First-principles data

InGaZnO4 (space group P2/m), N_O-F_O associate, defect of net charge 0 at the O position 1.88–2.15 Å from 2 Ga and 1.97 Å from 2 Zn and the O position 1.89–1.90 Å from 2 Ga and 1.99–2.34 Å from 2 Zn, row-wise Ga/Zn order by DFT-r2SCAN (remark: such values missed their lab check, which had only other elements) => initial-state In 3d core-level binding energy shift relative to the pristine crystal for an atom 4.1 Å from the defect center 0.05 eV
c-In2O3, Sn_In-N_O associate, charge q = 0, host site In (CN 6, d(In–O) = 2.18 Å) by DFT-r2SCAN (remark: such values missed their lab check, which had only other elements) => ΔEB(In 3d) relative to the perfect crystal (initial state, mean of 2 atoms 2.6 Å from the defect centre) -0.14 eV, initial-state In 3d core-level binding energy shift relative to the pristine crystal for an atom 2.9 Å from the defect center -0.20 eV, initial-state In 3d core-level binding energy shift relative to the pristine crystal for an atom 3.5 Å from the defect center 0.07 eV, initial-state In 3d core-level binding energy shift relative to the pristine crystal for an atom 4.2 Å from the defect center 0.15 eV